Relaxed structures from a DFT study of interstitial Zn at the perfect screw dislocation in GaAs (F-43m)

They can include metastable forms and reference structures, such as a clean host or a free molecule. Learned potentials proposed many of the starting structures, and made any amorphous part.

The defect in the dipole's cell (As288Ga288Zn), relaxed in r2SCAN:
577
Lattice="21.2493 -19.6576 2.0034 20.655 19.6576 -2.0062 0 0 16.0337" pbc="T T T"
Ga 30.108 10.233 -0.948
Ga 13.846 6.873 -0.669
As 13.856 9.325 -0.722
As 27.773 9.482 -0.725
As 25.459 6.19 -0.553
Ga 16.171 10.159 -0.569
Ga 25.438 13.559 -0.567
As 18.517 6.111 -0.499
Ga 20.826 6.956 -0.48
As 20.822 9.411 -0.507
Ga 23.132 10.258 -0.545
As 16.17 12.613 -0.508
As 23.126 12.714 -0.475
Ga 18.538 3.66 -0.37
Ga 18.477 13.465 -0.43
As 18.48 15.918 -0.239
Ga 20.766 16.782 -0.239
As 20.653 19.23 0.026
As 38.465 -0.468 0.074
Ga 40.741 0.4 0.073
Ga 5.793 0.485 0.127
Ga 29.932 0.575 0.249
Ga 28.001 -2.817 0.317
Ga 14.113 -2.963 0.366
As 5.692 2.925 0.39
Ga 35.978 3.599 0.474
Ga 8.006 3.7 0.615
As 11.848 -3.888 0.691
As 33.668 2.727 0.656
As 8.013 6.168 0.718
As 30.413 -6.952 0.766
Ga 11.812 -6.303 0.779
Ga 31.284 6.946 0.936
Ga 10.334 6.946 1.045
As 10.341 9.409 0.954
As 31.292 9.405 1.004
As 9.462 -6.97 1.136
Ga 32.741 -6.223 1.174
As 32.783 -3.77 1.168
As 28.937 6.247 1.24
Ga 12.671 10.182 1.223
As 12.725 2.779 1.317
Ga 28.953 3.822 1.319
Ga 26.618 10.287 1.322
As 15.027 6.073 1.375
As 17.339 9.363 1.449
As 24.301 9.454 1.442
As 26.622 12.746 1.391
Ga 7.047 -2.769 1.545
Ga 15.032 3.618 1.513
As 21.993 6.15 1.531
Ga 17.34 6.908 1.483
Ga 24.302 6.999 1.461
Ga 19.649 10.206 1.499
Ga 14.982 13.444 1.472
As 4.75 -3.64 1.614
As 26.651 2.909 1.558
As 19.64 12.66 1.564
Ga 21.946 13.509 1.554
Ga 35.064 -2.94 1.653
As 10.707 -0.572 1.655
As 19.705 2.842 1.668
Ga 22.006 3.695 1.654
As 21.922 15.961 1.728
Ga 26.558 0.441 1.825
As 24.294 -0.397 1.92
Ga 12.941 0.363 1.904
Ga 19.775 0.394 1.94
As 17.486 -0.466 2.001
As 34.874 -0.505 2.015
Ga 2.277 0.437 2.037
As 6.959 -0.333 2.108
Ga 37.2 0.351 2.074
As 22.152 -3.703 2.213
Ga 17.554 -2.916 2.237
Ga 24.438 -2.841 2.2
As 20.015 -16.809 2.326
Ga 22.316 -15.955 2.325
As 22.288 -13.502 2.448
As 19.915 -7 2.418
Ga 22.221 -6.153 2.4
As 15.257 -3.763 2.385
As 29.236 -3.632 2.44
As 37.16 2.795 2.43
Ga 4.537 3.732 2.412
Ga 17.626 -12.754 2.506
Ga 24.598 -12.665 2.509
As 17.62 -10.296 2.545
As 24.592 -10.209 2.525
Ga 19.932 -9.455 2.482
As 26.895 -6.914 2.543
Ga 15.276 -6.216 2.531
As 15.31 -13.594 2.616
Ga 26.904 -9.365 2.642
Ga 10.613 -2.918 2.614
Ga 29.213 -6.084 2.678
As 9.177 3.013 2.715
Ga 12.966 -9.488 2.773
As 12.968 -7.037 2.778
Ga 29.97 0.565 2.776
Ga 32.457 3.615 2.784
As 32.471 6.082 2.866
Ga 31.609 -2.991 3.076
Ga 9.077 0.609 3.068
As 11.528 6.107 3.118
Ga 30.116 10.238 3.063
As 33.913 -7.02 3.238
Ga 8.294 -6.101 3.208
Ga 11.526 3.639 3.217
As 30.119 2.956 3.268
Ga 13.849 6.905 3.331
Ga 27.784 7.006 3.297
As 13.847 9.365 3.266
As 27.786 9.462 3.293
As 8.321 -3.63 3.378
Ga 16.164 10.181 3.431
Ga 25.434 13.55 3.434
Ga 25.482 3.732 3.549
As 18.511 6.099 3.508
As 25.468 6.186 3.454
Ga 20.821 6.948 3.527
As 20.818 9.403 3.498
Ga 23.129 10.248 3.463
As 16.155 12.638 3.484
As 23.124 12.703 3.528
As 16.219 2.796 3.574
Ga 18.529 3.644 3.641
Ga 18.466 13.476 3.572
As 36.209 -3.761 3.668
Ga 3.56 -2.834 3.68
As 23.179 2.885 3.67
As 18.437 15.931 3.738
Ga 38.512 -2.916 3.761
As 27.842 -0.323 3.787
Ga 20.736 16.787 3.757
Ga 16.255 0.358 3.949
Ga 23.214 0.436 3.92
As 38.41 -0.466 4.036
As 3.39 -0.395 4.016
As 20.939 -0.431 3.961
As 20.637 19.236 4.032
As 31.526 -0.77 4.057
As 13.927 -0.492 4.056
Ga 5.656 0.441 4.088
Ga 40.715 0.393 4.058
As 25.592 -3.65 4.246
Ga 20.994 -2.881 4.193
Ga 27.861 -2.765 4.212
Ga 33.74 0.27 4.154
As 23.483 -16.771 4.306
As 18.707 -3.743 4.253
Ga 18.818 -16.011 4.358
As 23.396 -6.953 4.433
Ga 18.752 -6.195 4.416
Ga 14.075 -2.936 4.376
As 5.714 2.91 4.398
As 18.798 -13.555 4.489
As 25.765 -13.472 4.521
Ga 21.111 -12.708 4.461
As 21.102 -10.252 4.489
Ga 23.415 -9.408 4.512
As 16.446 -7.037 4.521
Ga 25.703 -6.096 4.492
Ga 35.948 3.586 4.496
Ga 16.453 -9.492 4.567
Ga 14.139 -12.781 4.666
Ga 28.078 -12.648 4.683
As 14.143 -10.328 4.727
As 28.078 -10.194 4.673
As 11.745 -3.671 4.678
As 33.633 2.721 4.685
Ga 8.001 3.837 4.673
As 7.993 6.26 4.739
As 30.404 -6.952 4.761
Ga 11.761 -6.157 4.781
Ga 30.402 -9.411 4.9
Ga 31.287 6.916 4.94
Ga 10.34 6.957 5.049
As 10.351 9.417 4.956
As 31.291 9.382 5.009
As 9.455 -6.954 5.154
Ga 32.722 -6.241 5.226
As 32.738 -3.818 5.197
Ga 12.682 10.179 5.241
As 28.963 6.147 5.256
Ga 26.609 10.286 5.32
As 12.719 2.728 5.355
Ga 28.953 3.679 5.361
As 15.02 6.058 5.371
As 17.335 9.363 5.444
As 24.299 9.443 5.449
As 26.606 12.738 5.397
Ga 7.069 -2.81 5.518
Ga 15.029 3.595 5.524
As 21.991 6.148 5.537
Ga 17.334 6.904 5.486
Ga 24.301 6.986 5.468
Ga 19.648 10.208 5.5
Ga 14.996 13.443 5.492
As 4.759 -3.656 5.612
As 26.629 2.931 5.572
As 19.644 12.665 5.558
Ga 21.953 13.516 5.554
Ga 35.004 -2.96 5.678
Ga 9.04 0.557 5.672
As 19.711 2.84 5.673
Ga 22.015 3.695 5.659
As 21.926 15.972 5.713
Ga 26.714 0.497 5.794
As 17.489 -0.475 5.948
As 24.41 -0.377 5.931
Ga 19.768 0.39 5.917
As 6.836 -0.388 6.035
Ga 31.143 -2.218 6.084
As 34.988 -0.519 6.08
Ga 12.844 0.321 6.12
Ga 37.274 0.35 6.1
Ga 2.277 0.439 6.072
As 22.143 -3.696 6.228
Ga 17.552 -2.921 6.241
Ga 24.42 -2.823 6.199
As 20.001 -16.815 6.327
Ga 22.307 -15.963 6.326
As 29.054 -3.523 6.294
As 19.914 -6.999 6.433
Ga 22.22 -6.149 6.412
As 15.256 -3.773 6.371
As 37.169 2.793 6.436
Ga 4.534 3.732 6.39
As 22.291 -13.505 6.454
Ga 17.616 -12.76 6.518
Ga 24.604 -12.655 6.518
As 24.601 -10.196 6.532
Ga 19.928 -9.455 6.494
As 26.918 -6.882 6.543
Ga 15.275 -6.227 6.528
As 15.3 -13.605 6.636
As 17.615 -10.3 6.56
Ga 26.923 -9.354 6.645
As 9.172 2.872 6.646
Ga 12.961 -9.497 6.748
As 12.959 -7.041 6.727
Ga 29.243 -6.012 6.65
Ga 10.61 -3.021 6.826
Ga 32.435 3.592 6.827
As 32.462 6.07 6.887
As 10.692 -0.595 7.078
As 11.514 6.101 7.12
Ga 30.11 10.226 7.065
Ga 8.272 -6.112 7.226
Ga 11.482 3.638 7.192
As 33.928 -7.026 7.268
Ga 13.849 6.876 7.33
Ga 27.777 7.013 7.267
As 13.858 9.327 7.266
As 27.78 9.461 7.281
As 8.277 -3.654 7.416
As 30.111 2.877 7.364
Ga 16.17 10.163 7.436
Ga 25.436 13.558 7.444
As 18.517 6.112 7.512
As 25.469 6.178 7.463
Ga 20.826 6.956 7.533
As 20.82 9.412 7.504
Ga 23.132 10.257 7.466
As 16.179 12.62 7.486
As 23.124 12.713 7.535
As 16.242 2.802 7.585
Ga 18.54 3.66 7.644
Ga 25.488 3.723 7.601
Ga 18.484 13.47 7.575
As 36.219 -3.761 7.672
Ga 3.57 -2.824 7.672
As 23.179 2.884 7.683
As 18.466 15.924 7.733
Ga 38.524 -2.914 7.769
Ga 20.759 16.785 7.753
As 27.736 -0.33 7.91
Ga 16.42 0.367 7.948
Ga 23.213 0.433 7.899
As 31.643 -0.795 7.961
As 14.18 -0.514 8.041
As 3.489 -0.381 8.024
As 20.919 -0.425 7.958
As 20.664 19.234 8.018
As 38.437 -0.467 8.069
Ga 40.724 0.397 8.072
Ga 5.792 0.485 8.137
As 25.552 -3.665 8.249
Ga 21.009 -2.874 8.22
Ga 27.789 -2.76 8.207
Ga 33.869 0.274 8.176
As 23.477 -16.767 8.313
As 18.711 -3.731 8.271
Ga 18.821 -16.008 8.366
As 23.397 -6.957 8.441
Ga 18.747 -6.186 8.428
Ga 14.118 -2.964 8.386
As 5.691 2.925 8.402
As 18.802 -13.554 8.495
As 25.77 -13.467 8.53
Ga 21.114 -12.708 8.465
As 21.105 -10.254 8.495
Ga 23.417 -9.409 8.519
As 16.437 -7.028 8.532
Ga 25.704 -6.107 8.497
Ga 29.86 0.687 8.528
Ga 35.974 3.59 8.503
Ga 16.445 -9.487 8.578
Ga 8.006 3.699 8.629
Ga 14.127 -12.769 8.68
Ga 28.077 -12.623 8.723
As 14.125 -10.303 8.736
As 28.085 -10.17 8.696
As 11.852 -3.889 8.709
As 33.661 2.718 8.705
As 8.013 6.166 8.731
As 30.437 -6.924 8.753
Ga 11.812 -6.305 8.795
Ga 30.418 -9.399 8.899
Ga 31.293 6.947 8.95
As 10.351 9.404 8.964
As 31.296 9.407 9.019
Ga 10.333 6.941 9.058
As 9.463 -6.976 9.152
Ga 32.771 -6.315 9.297
As 12.725 2.778 9.333
As 28.941 6.27 9.262
Ga 12.705 10.097 9.258
Ga 26.618 10.282 9.326
Ga 28.966 3.852 9.359
As 15.027 6.071 9.381
As 26.619 12.743 9.4
As 32.958 -3.901 9.522
Ga 31.067 -2.521 9.478
Ga 15.033 3.617 9.521
As 21.993 6.151 9.545
Ga 17.339 6.908 9.494
Ga 24.304 6.997 9.474
As 17.339 9.363 9.456
As 24.301 9.452 9.455
Ga 19.649 10.208 9.51
Ga 15.037 13.416 9.498
As 4.746 -3.64 9.623
Ga 7.044 -2.769 9.557
As 26.669 2.921 9.602
As 19.642 12.663 9.573
Ga 21.948 13.512 9.565
As 10.706 -0.573 9.67
As 19.708 2.844 9.683
Ga 22.01 3.695 9.67
As 21.917 15.965 9.728
Ga 35.18 -2.934 9.759
Ga 12.94 0.362 9.919
Ga 26.569 0.454 9.883
As 17.491 -0.463 10.017
As 24.311 -0.391 9.962
Ga 2.286 0.44 10.04
Ga 19.78 0.397 9.954
As 35.023 -0.502 10.144
As 6.955 -0.334 10.121
Ga 37.31 0.371 10.13
As 29.039 -3.595 10.232
As 20.008 -16.81 10.334
Ga 22.312 -15.954 10.337
As 22.186 -3.694 10.258
Ga 17.561 -2.913 10.265
Ga 24.485 -2.83 10.264
As 19.923 -6.996 10.437
Ga 22.231 -6.145 10.425
As 15.264 -3.761 10.407
Ga 4.54 3.736 10.424
As 22.29 -13.499 10.462
Ga 17.626 -12.756 10.525
Ga 24.602 -12.657 10.525
As 24.602 -10.196 10.539
Ga 19.935 -9.452 10.499
Ga 15.279 -6.214 10.549
As 37.19 2.814 10.453
As 15.309 -13.599 10.638
As 17.622 -10.296 10.563
As 26.912 -6.883 10.555
Ga 10.609 -2.918 10.628
Ga 26.916 -9.346 10.659
Ga 29.253 -6.084 10.667
As 9.174 3.01 10.729
Ga 12.969 -9.484 10.789
As 12.97 -7.035 10.795
Ga 32.488 3.655 10.834
As 32.485 6.115 10.891
Ga 29.942 0.72 11.048
Ga 9.073 0.606 11.083
As 11.529 6.101 11.134
Ga 30.115 10.246 11.075
Ga 8.292 -6.101 11.22
Ga 11.523 3.635 11.232
As 33.993 -7.131 11.279
Ga 27.774 7.029 11.315
As 13.868 9.315 11.304
As 27.782 9.478 11.307
As 8.316 -3.63 11.391
As 30.132 3.104 11.366
Ga 13.86 6.87 11.356
Ga 25.432 13.55 11.447
As 18.507 6.103 11.522
As 25.464 6.194 11.474
Ga 20.819 6.951 11.54
As 20.815 9.407 11.513
Ga 16.177 10.159 11.453
Ga 23.127 10.252 11.476
As 16.185 12.613 11.514
As 23.12 12.707 11.543
As 16.214 2.801 11.588
Ga 25.482 3.74 11.584
Ga 18.489 13.468 11.596
As 36.333 -3.791 11.722
Ga 3.556 -2.832 11.687
Zn 32.309 -2.777 11.686
As 23.178 2.891 11.691
Ga 18.525 3.648 11.653
Ga 38.605 -2.918 11.787
As 18.488 15.923 11.774
Ga 20.771 16.788 11.78
As 27.852 -0.283 11.896
Ga 23.203 0.442 11.946
As 3.387 -0.393 12.028
As 20.934 -0.429 11.98
Ga 16.252 0.363 11.961
As 13.925 -0.489 12.07
As 38.516 -0.467 12.063
Ga 5.653 0.441 12.101
Ga 40.789 0.403 12.075
As 20.664 19.236 12.065
Ga 21.024 -2.878 12.233
Ga 33.904 0.383 12.214
As 23.486 -16.768 12.316
As 18.728 -3.735 12.28
As 25.752 -3.619 12.3
Ga 28.075 -2.704 12.313
Ga 18.841 -15.996 12.375
Ga 18.76 -6.187 12.435
Ga 14.07 -2.934 12.391
As 31.648 -0.535 12.404
As 5.711 2.909 12.413
As 18.813 -13.541 12.506
As 25.771 -13.466 12.535
Ga 21.124 -12.695 12.477
As 21.116 -10.238 12.504
Ga 23.431 -9.392 12.528
As 16.454 -7.028 12.538
As 23.424 -6.933 12.45
Ga 25.74 -6.079 12.524
Ga 36.011 3.637 12.521
Ga 16.462 -9.481 12.584
Ga 14.153 -12.761 12.685
Ga 28.085 -12.641 12.696
As 14.152 -10.311 12.744
As 28.092 -10.183 12.687
As 11.74 -3.668 12.694
As 33.705 2.803 12.728
Ga 7.999 3.835 12.687
As 30.443 -6.921 12.781
Ga 11.76 -6.152 12.795
As 7.991 6.258 12.754
Ga 30.421 -9.393 12.902
Ga 31.282 6.945 12.959
As 10.349 9.416 12.972
As 31.291 9.404 13.025
Ga 10.337 6.957 13.061
As 9.453 -6.948 13.168
Ga 32.817 -6.334 13.234
As 28.945 6.214 13.292
Ga 12.694 10.125 13.276
Ga 26.605 10.294 13.339
As 12.717 2.728 13.373
Ga 28.932 3.767 13.422
As 15.022 6.05 13.405
As 26.603 12.744 13.415
As 33.051 -3.952 13.532
Ga 7.062 -2.809 13.532
Ga 15.029 3.59 13.548
Ga 17.336 6.898 13.508
Ga 24.295 6.996 13.486
As 17.34 9.355 13.473
As 24.295 9.451 13.465
Ga 19.651 10.204 13.523
Ga 15.014 13.415 13.514
As 4.751 -3.655 13.625
As 26.629 2.936 13.604
As 21.986 6.154 13.553
As 19.649 12.661 13.59
Ga 21.956 13.515 13.578
Ga 9.035 0.557 13.689
As 19.703 2.845 13.687
Ga 22.005 3.701 13.673
As 21.934 15.97 13.747
Ga 35.246 -2.971 13.78
Ga 19.756 0.396 13.929
Ga 26.667 0.491 13.865
As 17.479 -0.471 13.962
As 24.382 -0.378 13.96
As 35.16 -0.516 14.07
As 6.83 -0.387 14.052
Ga 12.842 0.322 14.136
Ga 2.295 0.44 14.098
Ga 37.396 0.376 14.11
As 20.023 -16.807 14.343
Ga 22.322 -15.956 14.343
As 22.217 -3.684 14.255
Ga 17.545 -2.918 14.253
Ga 24.527 -2.823 14.254
As 19.931 -6.985 14.448
Ga 22.24 -6.137 14.431
As 15.251 -3.77 14.384
Ga 4.536 3.731 14.409
As 22.297 -13.501 14.47
Ga 17.641 -12.734 14.536
Ga 24.607 -12.658 14.534
As 24.6 -10.203 14.548
Ga 19.944 -9.44 14.51
Ga 15.275 -6.222 14.543
As 29.27 -3.637 14.459
As 37.213 2.811 14.455
As 17.631 -10.278 14.576
As 26.914 -6.918 14.566
As 15.328 -13.565 14.655
Ga 26.918 -9.377 14.662
As 12.96 -7.032 14.742
Ga 29.237 -6.096 14.713
As 9.169 2.873 14.663
Ga 12.964 -9.486 14.764
Ga 10.605 -3.019 14.842
Ga 32.435 3.639 14.848
As 32.461 6.103 14.9
As 31.656 -0.579 14.981
As 10.689 -0.593 15.095
As 11.51 6.104 15.138
Ga 8.27 -6.109 15.242
Ga 31.591 -3.007 15.166
Ga 11.479 3.64 15.209
As 33.959 -7.1 15.294
Ga 27.762 7.041 15.305
As 8.272 -3.652 15.432
As 30.112 2.891 15.357
As 16.241 2.802 15.608
Ga 25.468 3.736 15.611
Ga 3.575 -2.825 15.698
As 23.164 2.888 15.695
As 36.342 -3.794 15.761
Ga 38.603 -2.913 15.819
As 27.74 -0.39 15.908
Ga 23.181 0.437 15.916
As 20.896 -0.426 15.97
Ga 33.804 0.31 15.984
Ga 16.418 0.368 15.967
As 14.177 -0.513 16.058
As 3.491 -0.382 16.054
Ga 21.004 -2.875 16.213
As 23.482 -16.767 16.333
As 18.707 -3.731 16.274
As 25.686 -3.66 16.317
Ga 18.853 -15.99 16.385
Ga 18.748 -6.184 16.44
As 18.818 -13.539 16.513
As 25.769 -13.471 16.548
Ga 21.126 -12.699 16.483
As 21.113 -10.245 16.512
Ga 23.425 -9.405 16.537
As 16.438 -7.024 16.546
As 23.408 -6.952 16.458
Ga 25.719 -6.11 16.524
Ga 16.449 -9.48 16.593
Ga 14.133 -12.754 16.696
Ga 28.076 -12.63 16.741
As 28.081 -10.182 16.714
As 14.128 -10.291 16.751
Ga 30.413 -9.412 16.923
